| Compound | Space group | Method | Result |
|---|---|---|---|
| AgMgCl4 | P21/c | r²SCAN+rVV10 | electron effective mass 10.00 m0 |
| AuInS3Zr | Cmcm, orthorhombic | DFT-r2SCAN | average Bader charge of Au -0.06 e; average Bader charge of In 1.01 e; average Bader charge of Zr 2.17 e; average Bader charge of S -1.04 e |
| Cs2GeBr5F | I4mm | r²SCAN+rVV10 | heat of formation -1.57 eV per atom |
| CsSnIF2 | Pm | r²SCAN+rVV10 | n-type DOS effective mass 1.7 m0; N_c at 300 K 5.5e+19 cm^-3; splitting between the lowest and second-lowest conduction bands 0.54 eV; effective mass of a hole (m*_h) 1.1 m0; density of states effective mass of holes 1.4 m0; N_v at 300 K 4e+19 cm^-3 |
| CuLi3Np2S6 | C2/m, monoclinic | DFT-r2SCAN | electron effective mass 12.00 m0 |
| AlNb6Ta | Cmmm, orthorhombic | DFT-r2SCAN | stiffness coefficient c11 227 GPa; stiffness coefficient c12 144 GPa; stiffness coefficient c13 137 GPa; stiffness coefficient c22 238 GPa; stiffness coefficient c23 132 GPa; stiffness coefficient c33 248 GPa |
| C36H44 | P-1, triclinic | r²SCAN+rVV10 | energy spacing of the two uppermost valence bands 0.13 eV |
| I6PbTl4 | Pbam, orthorhombic | r²SCAN+rVV10 shifted to the HSE06 gap | refractive index at 589 nm for light polarized along a 2.75; refractive index n along [010] at λ = 589 nm 2.77; n (E ∥ c, λ = 589 nm) 2.74 |
| Fe4Mo6O24Zn3 | P-1, triclinic | r²SCAN+U | bulk modulus B_0 56 GPa |
| Hf2Pd2Sc | P4/mbm, tetragonal | DFT-r2SCAN | N(E_F) including spin-orbit coupling 0.85 per eV per atom |
| C16H15FN4O | P-1, triclinic | r²SCAN+rVV10 | average Bader volume of C 9.3 Å3; average Bader volume of H 5.6 Å3; average Bader volume of O 18.6 Å3; average Bader volume of N 13.3 Å3; average Bader volume of F 16.5 Å3 |
| GaO4Pt | I4_1md, tetragonal | DFT-HSE06 | theoretical lowest direct bandgap 0.50 eV |